## low cristobalite (silica)
PBEsol results
remark: doubtful
in-plane (⊥ c) coefficient of linear thermal expansion at room temperature: 21.47 ppm/°C
linear thermal expansion coefficient parallel to the c axis at room temperature: 41.23 ppm/°C
experiment: linear thermal expansion coefficient 12.5 10⁻⁶/K (α-cristobalite, 293 to 373 K), linear thermal expansion coefficient 52.7 10⁻⁶/K (low cristobalite, along c, 301 to 491 K)